Simulation summary

PET-MAD, in a cluster expansion on structures that the potential relaxed and DFT didn't gives Sc4Pt7Ga6 (space group #229) (pair: Ga Pt) (remark: or higher) an order–disorder T_c (MLIP cluster expansion) of 4000 K and an onset temperature of the fully disordered phase (ML-potential cluster expansion) of 4000 K.

PET-MAD, in a cluster expansion on structures that the potential relaxed and DFT didn't gives LuOs2Si2 (space group #139) (pair: Os Si) (remark: or higher) an order–disorder T_c (MLIP cluster expansion) of 4000 K and an onset temperature of the fully disordered phase (ML-potential cluster expansion) of 4000 K.